Computed values

Crystal, Case, Theory, Remark, Result
"TiN (100), bare", "reaction [C4H9S]* + Mo(PhEt)2 → [C4H9S]Mo(PhEt)* + PhEt (Mo(PhEt)2 = bis(ethylbenzene)molybdenum) at a full inhibitor layer of butanethiol (bound by BuSH → C4H9S* + ½ H2; 5.6 per nm²), 1.78 nm² slab cell, gas phase at 10 Pa", transition-state theory on optB88-vdW//r2SCAN+rVV10, "not checked against measurements; a structure isn't fully relaxed; from a constrained structure, not a true saddle; its electronic state is in doubt; the final products' energy is unknown; the reference layer relaxed to a lower form; with estimated vibrations", "lg(r_net / s⁻¹) per site, competing pathways excluded, T = 150 °C -66.7; lg(r_net / s⁻¹) per site, competing pathways excluded, T = 250 °C -54.3; lg(r_net / s⁻¹) per site, competing pathways excluded, T = 350 °C -45.8"
amorphous Al2O3 with 7.2 OH per nm², "reaction [C2H5O]* + Ru(EtCp)2 → EtCp* + [C2H5O]Ru(EtCp) (Ru(EtCp)2 = bis(ethylcyclopentadienyl)ruthenium) at a full inhibitor layer of ethanol (bound by EtOH + OH* → C2H5O* + H2O; 5.4 per nm²), less one molecule per cell,, 1.11 nm² cell, gas at 10 Pa", transition-state theory on ωB97M-V//r2SCAN+rVV10, "not checked against measurements; a higher saddle may lie on the way; from a constrained structure, not a true saddle; one patch of a glass that a learned potential made; the products lie above the transition state; the slab has a lower form; with estimated vibrations", "lg(r_net / s⁻¹) per site, competing pathways excluded, T = 150 °C -43.6; lg(r_net / s⁻¹) per site, competing pathways excluded, T = 250 °C -35.7; lg(r_net / s⁻¹) per site, competing pathways excluded, T = 350 °C -30.3"
amorphous SiO2 with 4.1 OH per nm², "reaction O-H* + HfCp(NMe2)3 → O-Hf(C5H5)(NMe2)2* + HNMe2 (HfCp(NMe2)3 = (cyclopentadienyl)tris(dimethylamido)hafnium) at a full inhibitor layer of pivalic acid (bound by tBuCOOH + OH* → C5H9O2* + H2O; 2.8 per nm²), less one molecule per cell,, 1.45 nm² cell, gas at 10 Pa", transition-state theory on r2SCAN+rVV10, not checked against measurements; an unconfirmed saddle; one patch of a glass that a learned potential made; the separated products may be too high; the slab has a lower form; with estimated vibrations, "lg(r_net / s⁻¹) per site, competing pathways excluded, T = 150 °C -3.6; lg(r_net / s⁻¹) per site, competing pathways excluded, T = 250 °C -3.9; lg(r_net / s⁻¹) per site, competing pathways excluded, T = 350 °C -4.0"
Cu(111) (clean surface), "reaction SiH4 → SiH3* + H*, 0.88 nm² slab cell, gas phase at 10 Pa", transition-state theory on r2SCAN+rVV10, this method missed its lab check on sticking probabilities; assumes that the H is carried off; the saddle may be that of another motion, "lg(r_net / s⁻¹) per site, competing pathways excluded, T = 150 °C 4.7; lg(r_net / s⁻¹) per site, competing pathways excluded, T = 250 °C 4.6; lg(r_net / s⁻¹) per site, competing pathways excluded, T = 350 °C 4.6; lg(r_net / s⁻¹) per site, competing pathways excluded, T = 450 °C 4.5"
Mo(110) (clean surface), "reaction MoO2Cl2 → MoO2Cl* + Cl* at a full inhibitor layer of trimethoxy(propyl)silane (bound by Si(nPr)(OMe)3 → SiC5H13O2* + CH2O* + ½ H2; 2.0 per nm²), less one molecule per cell,, 1.54 nm² slab cell, gas phase at 10 Pa", transition-state theory on rev-vdW-DF2//r2SCAN+rVV10, "not checked against measurements; an unconfirmed saddle; the product can fall back, so it assumes a further step that takes 1 s; with estimated vibrations", "lg(r_net / s⁻¹) per site, competing pathways excluded, T = 250 °C 1.9; lg(r_net / s⁻¹) per site, competing pathways excluded, T = 400 °C 1.5; lg(r_net / s⁻¹) per site, competing pathways excluded, T = 550 °C 1.2"
amorphous HfO2 with 6.7 OH per nm², "reaction O-H* + HfCp2Cl2 → O-Hf(C5H5)2Cl* + HCl (HfCp2Cl2 = dichlorobis(cyclopentadienyl)hafnium) at a full inhibitor layer of (dimethylamino)trimethylsilane (bound by SiMe3(NMe2) + H* → SiC3H9* + C2H7N; 2.5 per nm²), 1.19 nm² cell, gas at 10 Pa", transition-state theory on r2SCAN+rVV10, not checked against measurements; one patch of a glass that a learned potential made; with estimated vibrations, "lg(r_net / s⁻¹) per site, competing pathways excluded, T = 150 °C -19.9; lg(r_net / s⁻¹) per site, competing pathways excluded, T = 250 °C -15.8; lg(r_net / s⁻¹) per site, competing pathways excluded, T = 350 °C -13.1"
amorphous Si3N4 with 4.3 NH2 and 4.3 NH per nm², "reaction N-H* + Ru(tmm)(CO)3 → N-Ru(CO)3(tmm·H)* (Ru(tmm)(CO)3 = tricarbonyl(trimethylenemethane)ruthenium) at a full inhibitor layer of methanesulfonic acid (bound by MeSO3H + NH2* → CH3SO3* + NH3; 3.4 per nm²), less one molecule per cell,, 1.16 nm² cell, gas at 10 Pa", transition-state theory on ωB97M-V//r2SCAN+rVV10, "not checked against measurements; its edge-sharing tetrahedra may be unusually reactive; one patch of a glass that a learned potential made; the product can fall back, so it assumes a further step that takes 1 s; the slab has a lower form; with estimated vibrations", "lg(r_net / s⁻¹) per site, competing pathways excluded, T = 150 °C -19.9; lg(r_net / s⁻¹) per site, competing pathways excluded, T = 250 °C -18.7; lg(r_net / s⁻¹) per site, competing pathways excluded, T = 350 °C -17.9"
amorphous Ta2O5 with 4.7 OH per nm², "reaction O-H* + Ru(acac)2(CO)2 → O-Ru(acac)(CO)2* + Hacac (Ru(acac)2(CO)2 = bis(acetylacetonato)dicarbonylruthenium), 1.27 nm² cell, gas at 10 Pa", transition-state theory on rev-vdW-DF2//r2SCAN+rVV10, this method missed its lab check on sticking probabilities; crowded by its periodic images; one patch of a glass that a learned potential made; the saddle may be that of another motion; the slab has a lower form, "lg(r_net / s⁻¹) per site, competing pathways excluded, T = 150 °C -3.7; lg(r_net / s⁻¹) per site, competing pathways excluded, T = 250 °C -3.7; lg(r_net / s⁻¹) per site, competing pathways excluded, T = 350 °C -3.7; lg(r_net / s⁻¹) per site, competing pathways excluded, T = 450 °C -3.7"
W(110) (clean surface), "reaction triazole → C2H2N3* + H* (by N-H scission; triazole = 1,2,4-triazole), 1.13 nm² slab cell, gas phase at 10 Pa", transition-state theory on rev-vdW-DF2//r2SCAN+rVV10, this method missed its lab check on sticking probabilities; with estimated vibrations, "lg(r_net / s⁻¹) per site, competing pathways excluded, T = 150 °C 1.2; lg(r_net / s⁻¹) per site, competing pathways excluded, T = 250 °C 3.7; lg(r_net / s⁻¹) per site, competing pathways excluded, T = 350 °C 4.4; lg(r_net / s⁻¹) per site, competing pathways excluded, T = 450 °C 4.4"
bare Ru(0001), "reaction [C2H5O]* + Ru(chd)(CO)3 → [C2H5O]Ru(chd)(CO)2* + CO (Ru(chd)(CO)3 = tricarbonyl(1,3-cyclohexadiene)ruthenium) at a full inhibitor layer of ethanol (bound by EtOH → C2H5O* + ½ H2; 5.7 per nm²), 1.57 nm² cell, gas at 10 Pa", transition-state theory on rev-vdW-DF2//r2SCAN+rVV10, "not checked against measurements; a spectator ligand has slipped on or left its metal; from a constrained structure, not a true saddle; the top may be a constrained point on the way into the layer; with estimated vibrations", "lg(r_net / s⁻¹) per site, competing pathways excluded, T = 150 °C -29.9; lg(r_net / s⁻¹) per site, competing pathways excluded, T = 250 °C -24.9; lg(r_net / s⁻¹) per site, competing pathways excluded, T = 350 °C -21.4"
amorphous MoO3 with 4.1 OH per nm² (a model of molybdenum's native oxide), "reaction MoO2Br2 → MoO2Br* + Br*, 1.46 nm² cell, gas at 10 Pa", transition-state theory on r2SCAN+rVV10, "this method missed its lab check on sticking probabilities; from a constrained structure, not a true saddle; one patch of a glass that a learned potential made; the product can fall back, so it assumes a further step that takes 1 s; with estimated vibrations", "lg(r_net / s⁻¹) per site, competing pathways excluded, T = 150 °C -7.9; lg(r_net / s⁻¹) per site, competing pathways excluded, T = 250 °C -9.1; lg(r_net / s⁻¹) per site, competing pathways excluded, T = 350 °C -9.9; lg(r_net / s⁻¹) per site, competing pathways excluded, T = 450 °C -10.4"
Si(100) (2×1) reconstructed surface with every dimer atom capped by one H, "reaction Si-H* + TiBr4 → Si-TiBr3* + HBr, 1.18 nm² slab cell, gas phase at 10 Pa", transition-state theory on HSE06-D3(BJ)//r2SCAN+rVV10, r2SCAN+rVV10 missed its lab check on sticking probabilities; with estimated vibrations, "lg(r_net / s⁻¹) per site, competing pathways excluded, T = 150 °C -10.9; lg(r_net / s⁻¹) per site, competing pathways excluded, T = 250 °C -9.0; lg(r_net / s⁻¹) per site, competing pathways excluded, T = 350 °C -7.6; lg(r_net / s⁻¹) per site, competing pathways excluded, T = 450 °C -6.6"